{"formula": "Hf(OiPr)4 adsorbed on W(110), with half a layer of O in threefold hollows (2×1)", "case": "coverage 0.59 per nm², intact", "xc": "r2SCAN+rVV10", "deformation energy of the surface [eV]": 0.82, "deformation energy of the adsorbate [eV]": 2.11, "interaction energy of the deformed adsorbate and surface [eV]": -5.99, "nonlocal dispersion term of the adsorption energy [eV]": -1.54}
{"formula": "iPrOH adsorbed on dried amorphous SiO2, with strained, exposed Si and 1.4 free OH per nm²", "case": "coverage 0.69 per nm², intact", "xc": "r2SCAN+rVV10", "remark": "one small patch, and a learned potential made the glass; the surface is metastable, as it has a lower form; at best metastable, as a reacted form is lower in r2SCAN+rVV10", "deformation energy of the surface [eV]": 0.85, "deformation energy of the adsorbate [eV]": 0.14, "interaction energy of the deformed adsorbate and surface [eV]": -2.49, "nonlocal dispersion term of the adsorption energy [eV]": -0.25}